| Formula | Symmetry | System | Theory | Result |
|---|---|---|---|---|
| hexagonal ordered YHf0.5Zr0.5Zn6 | P-6m2, #187 | - | DFT (r2SCAN) | mean atomic volume 16.9 Å3/atom |
| Ti9O17 | P-1 | -2% biaxial strain in the (010) plane | DFT (r2SCAN) | electronic density of states near the Fermi level (within about 0.4 eV) 0.478 states/eV per atom; E(ε) − E(0) 9.949 meV per atom; ⟨σ∥⟩ (tension positive) -7.954 GPa |